Calculated properties

We ran r²SCAN on ZnBeS2 (space group Pmn21) and found that its B_0 is 86 GPa.
When tetragonal AcCd2Ga2 (space group I4/mmm, no. 139) is calculated with r²SCAN, the formation enthalpy is -0.51 eV atom⁻¹.
We ran r²SCAN+rVV10 on tetragonal Ra3Sn2O5S2 (space group I4/mmm, no. 139) and found that its DOS effective mass of electrons m_de is 0.23 m_0, its m*_DOS,h is 4.97 m_0, its minimum interband spacing to the next-higher band over near-edge electron states is 2.08 eV, its smallest principal value of the conduction-band effective mass tensor is 0.17 m_0, its electron effective mass in the heaviest direction is 0.29 m_0 and its absolute CBM offset between spin channels is 0.00 eV.
When trigonal K6LiCoTa4O12F6 (space group P-3m1, no. 164) is calculated with r²SCAN+rVV10, the B_0 is 117 GPa.
We ran r²SCAN on tetragonal BaO (space group P4/nmm, no. 129) and found that its total magnetic moment per atom is 0.00 μB per atom.
When rhombohedral YHf3O3N3 (space group R-3, no. 148) is calculated with r²SCAN, the atomic volume is 13.3 A^3/atom.
We ran r²SCAN on tetragonal Li4Cu2O (space group P4/nmm, no. 129) and found that its B_0 is 69 GPa.
We ran r²SCAN on tetragonal Y2Ag6O2Br7Cl (space group P4mm, no. 99) and found that its formation enthalpy is -1.38 eV atom⁻¹.
When MgTe (space group P-6m2) is calculated with Boltzmann transport with scattering in proportion to the density of states (r²SCAN's bands fitted to HSE06's, with spin-orbit coupling), the S (undoped, T = 600 K, τ⁻¹ ∝ DOS) is -41 μV K⁻¹, the thermopower at 600 K for electron doping of 10²⁰ cm⁻³ in the DOS scattering model is -43 μV K⁻¹ and the Seebeck coefficient at 600 K and a hole concentration of 10²⁰ cm⁻³ (scattering rate proportional to the DOS) is -37 μV K⁻¹.
When hexagonal La6MgIn (space group P-6m2, no. 187) is calculated with r²SCAN, the D_calc is 6.03 g/cm3, the formation energy with respect to competing phases is 18 meV/atom, the cohesive energy is 3.68 eV atom⁻¹ and the density of states at the Fermi energy is 1.16 per eV per atom.
We ran r²SCAN on γ-GaSe and found that its electronic part of the relative permittivity at the r²SCAN level is 6.86. As measured, GaSe (phase not stated) has an electronic permittivity of 7 (single crystal, optical dielectric constant).
We ran HSE06 on orthorhombic In2Ga5Sb3Te6 (space group F222, no. 22) and found that its calculated band-gap energy is 0.88 eV.
When triclinic Rb4Mg3Hg3Te8 (space group P-1, no. 2) is calculated with r²SCAN+rVV10, the calculated band-gap energy is 1.82 eV.
We ran the RPA on the rivals' mixture (on r²SCAN's orbitals) on tetragonal Be6SiO8 (space group P-42m, no. 111) and found that its RPA energy relative to competing phases is 67 meV/atom.
When cubic PaOs3B (space group Pm-3m, no. 221) is calculated with r²SCAN, the B_0 is 287 GPa.
We ran HSE06 on orthorhombic ordered Sn0.25Ge0.75O2 (space group Cmmm, no. 65) and found that its calculated band-gap energy is 3.27 eV.
When orthorhombic ZnSb2 (space group Pna21, no. 33) (temperature: 600, bands: hse06, carriers: electrons, doping: 19) is calculated with AMSET without the carriers' screening of phonons (r²SCAN's bands fitted to HSE06's, with spin-orbit coupling), the Fröhlich scattering rate for electrons in the pristine material at 600 K is 15.4 per ps and the n-type Seebeck coefficient S (10¹⁹ cm⁻³, 600 K, AMSET) is -387 μV K⁻¹.
When monoclinic Ta8MoGa2Sn (space group C2/c, no. 15) is calculated with r²SCAN, the atomic volume is 17.5 A^3/atom.
When a (11-20)-oriented surface of hexagonal BaSrV2O6 (space group P63/mmc, no. 194) is calculated with r²SCAN, the workfunction is 3.82 eV.
We ran r²SCAN, for the best-conducting or the mean polarisation on hexagonal Ge4Mo3N9 (space group P63/mmc, no. 194) and found that its lowest plasmon resonance energy (max-conductivity or avg. polarization) is 0.69 eV.
When tetragonal FeAl4N5 (space group I-4, no. 82) is calculated with r²SCAN, the modulus of rigidity (G) is 113 GPa and the Young's modulus (Y) is 285 GPa.
When rhombohedral KNaRuOsO6 (space group R-3, no. 148) is calculated with HSE06, the HSE06 frequency of the strongest IR mode is 464 1/cm, the integrated molar absorption coefficient of the strongest IR line at the HSE06 level is 9005 km/mol per formula unit, the total IR intensity per unit volume (HSE06) is 83.40 km/mol per Å³, the HSE06 intensity of the strongest IR band as a share of the total IR intensity is 80 % and the ω_max(Γ) in HSE06 without LO-TO splitting is 672 1/cm.
When the (001) surface of Cr2BeSiB2 (space group Amm2) (no spin) is calculated with r²SCAN, the surface energy is 2.61 J m⁻².
We ran r²SCAN+rVV10 on a (010)-oriented surface of orthorhombic Cs7O2I3 (space group Cmmm, no. 65) and found that its ionization energy is 2.70 eV.